Calculated properties

LDA predicts that Be-doped rock-salt MgO (6 Be replacing Mg in 16 formula units) (one SQS supercell relaxed to zero stress, P1 symmetry, pseudocubic a ≤ b ≤ c) (remark: not checked against measurements; the rock-salt cell is probably only metastable; the rock-salt cell is far from its ideal form) has a maximum lattice angle deviation from 90° of 7.2 deg.